Calculated properties

hybrid DFT (HSE06) predicts that Sn_{Ge}[0] (site 2 of 3) in SnGe3Si10 [#8] (relative to the pure elements, supercell of 28 atoms) (remark: doubtful: it includes the strain energy of another functional's geometry) has a ΔE_f of 0.41 eV.
TM predicts that MnRhNiAl [F-43m] has an electronic DOS in a window of about ±0.2 eV centered on the Fermi energy of 0.500 states/eV per atom, an average Fermi velocity of 4.473 10⁵ m/s, a near-E_F spin polarization of -11.51 % and a largest local magnetic moment (spin contribution) of 3.532 μ_B.
HISS predicts that the (101) surface of HfTa4Si3 [#140] (11.3-Å-thick slab) has a computed band-gap energy of 0.00 eV.
TM predicts that Cu2GeSeTe2 [Imm2] (remark: doubtful: it includes the strain energy of another functional's geometry) has an E_f of -0.03 eV/atom.
DFT-PBEsol gives the (001) surface of VIr2 [#141] (11.5-Å-thick slab) a magnetic moment of 0.00 μ_B/atom.
non-SCC DFTB (tight binding) gives the (100) surface of Si2C [#119] (6.5-Å-thick slab) a surface energy of 1.62 J m⁻².
DFT (LDA) gives Y_{Sc}[0] in Mg14YSc [#123] (relative to the pure elements, supercell of 64 atoms) (remark: doubtful: it includes the strain energy of another functional's geometry) a ΔE_f of -0.34 eV.
hybrid DFT (HSE06) predicts that the (001) surface of In6GaSn2 [#12] (10.1-Å-thick slab) has a computed band-gap energy of 0.00 eV.
DFT (r2SCAN) gives Al_{Ga}[0] in Au3GaAl2 [#11] (simulation box of 24 atoms) an electronic DOS in a window of about ±0.4 eV centered on the Fermi energy of 0.256 states/eV per atom.
TASK predicts that the (010) surface of MgHgS2 [Pmc21] (14.0 Å film) has an electron affinity χ of 4.05 eV.
DFT-PBEsol predicts that Sb_{Hg} in Li2HgBr4 [#111] (substitution level 1/4) has a net μ_spin per cell of 0.926 μ_B and a largest local magnetic moment (spin contribution) of 0.265 μ_B.
revM11 predicts that V_{Rb}[0] in Rb2CrH5 [#123] (simulation box of 32 atoms) (remark: not the ground state) has a computed width of the largest electronic gap close to E_F of 4.310 eV, a computed E_LUMO − E_HOMO of 0.000 eV, a net μ_spin per cell of 11 μ_B and a largest local magnetic moment (spin contribution) of 3.053 μ_B.
DFT (r2SCAN) gives Sc_{Hf} in Be2Hf [#191] (substitution level 1/12) a lattice parameter a of 3.789 Å, a lattice parameter c of 3.167 Å, an average distance from the impurity site to the 12 nearest atoms of 2.732 Å and a volumetric strain based on volume per atom of 0.471 %.
TASK gives a neutral vanadium antisite on the Pd site (site 3 of 5) in VCrPd14 [#123] (simulation box of 32 atoms) an electronic DOS in a window of about ±0.4 eV centered on the Fermi energy of 1.005 states/eV per atom, a near-E_F spin polarization of 45.33 %, a net μ_spin per cell of 10.71 μ_B and a largest local magnetic moment (spin contribution) of 3.711 μ_B.
PET-MAD-S 1.6 (machine-learned potential) predicts that a neutral Se vacancy in Ba2Cu2SSe2 [C2/m] (28-atom cell, from the pure elements) has a ΔE_f of 3.91 eV.
SCAN+rVV10 predicts that the (100) surface of Pt3Cu4 [C2/m] (10.4 Å film) has a vacuum work function of 4.95 eV.